Calculated properties

Task: estimate the v2-sregTM result for a neutral vacant Sc site (Va_Sc) (site 4 of 5) in Al3GaSc12 (P4/mmm) (cell size N_atoms = 32).
Answer: near-Fermi-level density of states (DOS, window half-width ≈ 0.4 eV) 1.274 states/eV per atom

Q: What does DFT-r2SCAN give for VNb4Ta3Zr4N4 (I4mm)?
A: The near-Fermi-level density of states (DOS, window half-width ≈ 0.4 eV) is 0.685 states/eV per atom and the energy relative to the composition-weighted average of ZrTaNbN and ZrNbVN in their P4mm forms is 15.50 meV per atom.

Task: estimate the BEEF-vdW result for As on the Co site (As_Co) in HfCo2Si2 (I4/mmm) (1 out of 10).
Answer: near-Fermi-level density of states (DOS, window half-width ≈ 0.4 eV) 0.599 states/eV per atom

Q: What does DFT-r2SCAN give for Mo on the Sc site (Mo_Sc) in Sc2AsSe (P6_3/mmc) (1 out of 16)?
A: The near-Fermi-level density of states (DOS, window half-width ≈ 0.4 eV) is 0.388 states/eV per atom.

Task: estimate the DFT-r2SCAN result for Al12MoW2Ti (Pmm2).
Answer: near-Fermi-level density of states (DOS, window half-width ≈ 0.4 eV) 0.367 states/eV per atom

Task: estimate the revTPSS result for SnIrCa (P31m).
Answer: near-Fermi-level density of states (DOS, window half-width ≈ 0.4 eV) 0.487 states/eV per atom

Q: What does r²SCAN+rVV10 give for Mo3TiS6Se2 (Pm)?
A: The near-Fermi-level density of states (DOS, window half-width ≈ 0.4 eV) is 0.297 states/eV per atom.

Task: estimate the DFT-HSE06 result for O on the N site (O_N) in PdV3N (R-3m) (1 out of 7).
Answer: near-Fermi-level density of states (DOS, window half-width ≈ 0.4 eV) 0.647 states/eV per atom